[DFT-r2SCAN] NbPt₆In in #123: modulus of rigidity = 90.4 GPa, E-modulus = 241 GPa, Poisson's ratio ν = 0.33, theoretical density = 18 g/cm^3, bulk modulus = 238 GPa, universal anisotropy factor A_U = 0.18
[DFT-r2SCAN] Ca3WO6 in C2/m: modulus of rigidity = 57.7 GPa, E-modulus = 151 GPa, Poisson's ratio ν = 0.31, theoretical density = 5.08 g/cm^3, bulk modulus = 128 GPa, universal anisotropy factor A_U = 1.4
[DFT-r2SCAN] LaMg₂GaGe in #107: modulus of rigidity = 41.6 GPa, E-modulus = 102 GPa, Poisson's ratio ν = 0.22, theoretical density = 4.85 g/cm^3, bulk modulus = 61.7 GPa, universal anisotropy factor A_U = 0.10
[DFT-r2SCAN] LaCoAuGe₂ in #119: modulus of rigidity = 59.0 GPa, E-modulus = 149 GPa, Poisson's ratio ν = 0.26, theoretical density = 9.30 g/cm^3, bulk modulus = 103 GPa, universal anisotropy factor A_U = 0.20
[DFT-r2SCAN] RbB3N2H12 in P21/c: modulus of rigidity = 6.3 GPa, E-modulus = 16.3 GPa, Poisson's ratio ν = 0.29, theoretical density = 1.54 g/cm^3, bulk modulus = 12.4 GPa, universal anisotropy factor A_U = 0.74
[DFT-r2SCAN] BaSc₂S₄ in #62: modulus of rigidity = 41.2 GPa, E-modulus = 104 GPa, Poisson's ratio ν = 0.26, theoretical density = 3.69 g/cm^3, bulk modulus = 72.2 GPa, universal anisotropy factor A_U = 0.07
[DFT-r2SCAN] Sr2RhIr3Ga4 in P-4m2: modulus of rigidity = 40.0 GPa, E-modulus = 108 GPa, Poisson's ratio ν = 0.35, theoretical density = 9.90 g/cm^3, bulk modulus = 120 GPa, universal anisotropy factor A_U = 0.13
[DFT-r2SCAN] Ba2SrAl in P4/mmm: modulus of rigidity = 9.6 GPa, E-modulus = 23.6 GPa, Poisson's ratio ν = 0.22, theoretical density = 3.34 g/cm^3, bulk modulus = 13.8 GPa, universal anisotropy factor A_U = 0.68